Calculated properties

Formula; Symmetry; Method; ΔH_mix relative to Ga₄N₃As (Cm) and Al₄N₃As (Cm) [meV atom⁻¹]
monoclinic Al₂AsGa₂N₃; Cm; HSE; -25.07